the reaction CH3OH* + O* → CH3O* + OH* on Ru(0001) by r2SCAN+rVV10//rev-vdW-DF2 (remark: not checked against measurements) → reaction energy E_rxn, non-interacting separate adsorbates 0.04 eV
bare Mo(110), reaction MoO2Cl2 → MoO2Cl2* (between the inhibitors) at a full inhibitor layer of butanal (bound by butanal → C4H7O* + ½ H2; 5.9 per nm²), 1.54 nm² cell by rev-vdW-DF2//r2SCAN+rVV10 (remark: not checked against measurements; other bonds change too) → E(adsorbed products) − E(separated reactants) -1.13 eV
methylated amorphous SiO2 with 2.8 Si-CH3/nm² and 1.4 OH/nm² (model of SiOCH), reaction [C4H12NSi]* + Ru(chd)(CO)3 → [C4H12NSi]Ru(chd)(CO)2* + CO (Ru(chd)(CO)3 = tricarbonyl(1,3-cyclohexadiene)ruthenium) at a full inhibitor layer of bis(dimethylamino)dimethylsilane (bound by SiMe2(NMe2)2 + H* → SiC4H12N* + C2H7N; 0.7 per nm²), 1.45 nm² cell by optB88-vdW//r2SCAN+rVV10 (remark: not checked against measurements; one patch of a glass that a learned potential made; the slab may have a lower form) → E(adsorbed products) − E(separated reactants) 0.46 eV, reaction energy from the separated reactants to the separated products 0.64 eV